Simulation summary

formula	space group	system	functional	remark	result	expt.
vanadium diselenide (VSe₂)	P-3m1	two-dimensional (2D) nanosheet, 3 layers	rev-vdW-DF2	-	cleavage energy E_cl 0.38 J m⁻²	-
InAlGa₂O₆	Cm	neutral V_O (site 2 of 6), 30-atom cell, from the pure elements	LDA	doubtful: it includes the strain energy of another functional's geometry	E_f 3.43 eV	-
Sc₂GaN₃	Immm	(010) surface, 4.5 Å film	PBEsol	doubtful: it includes the strain energy of another functional's geometry	E_surf 1.13 J m⁻²	-
L12 TaCo₃	-	(111) surface, 10.4 Å film	PBEsol	-	N(E) within ~0.2 eV of E_F 1.386 states/eV per atom	-
NaSb3F10	P63	Pb substituting for Sb, 1 in 6	PBEsol	-	net spin magnetization integrated over the cell 0.999 Bohr magnetons; highest spin moment of any atom 0.279 Bohr magnetons	-
TiZrO₄	I-4m2	-	PBEsol	-	⟨ε_∞⟩ 5.604; direction-averaged n(0) 2.367; birefringence (n_e − n_o) -0.154	TiZrO4 (Pbcn): refractive index 2.2 (film, at 500 nm)
Zr₄MoC₅	R-3m	Se_C (site 3 of 3), 6.67% Se	PBE	-	cell length a 3.326 Å; c lattice constant 40.77 Å; ⟨d⟩ from the doped site to its 6 NNs 2.624 Å; ΔV_atom/V_atom 4.590 %	-
Ga₅P₃As₂	R3m	(11-20) surface, 3.9 Å film	PBEsol	-	E_vac − E_VBM 5.42 eV	-
hafnium germanate (HfGeO₄)	I4₁/a	neutral V_Ge, 24-atom cell	PBE	-	net spin magnetization integrated over the cell 4 Bohr magnetons; highest spin moment of any atom 0.594 Bohr magnetons	-
beta-Si3N4	P63/m	(0001) surface, 4.4 Å film	WC	-	EA 4.66 eV	Si3N4 (amorphous): electron affinity 2.1 eV
FeB-type zirconium monogermanide	-	(100) surface, 7.0 Å film	MACE-MPA-0 (machine-learned potential)	-	E_surf 1.90 J m⁻²	-
ZnTe	F-43m	-	PET-OMat-S (machine-learned potential)	-	bulk modulus K 41 GPa	bulk modulus 51 GPa (zincblende)
PtCdPb	F-43m	-	PBEsol	-	N(E) within ~0.2 eV of E_F 0.380 states/eV per atom; mean carrier speed at the Fermi energy 9.517 10⁵ m/s; Hill-averaged shear modulus G_H 21.81 GPa; VRH Young's modulus 60.41 GPa; single-crystal elastic constant C11 118.0 GPa; single-crystal elastic constant C12 72.31 GPa	-
Zn₅S₄Te	I-4m2	-	PBEsol	-	calculated direct band gap 1.126 eV	-
TiNbC	P3m1	(11-20) surface, 7.7 Å film	PBEsol	doubtful: it includes the strain energy of another functional's geometry	E_surf 3.00 J m⁻²	-
Sn₂Si₃Ge₅	Cm	Al_Sn (site 2 of 2), 1 in 6	PBE	-	cell length a 7.086 Å; length of lattice vector b 4.092 Å; c lattice constant 17.14 Å; ⟨d⟩ from the doped site to its 4 NNs 2.513 Å; ΔV_atom/V_atom -1.780 %	-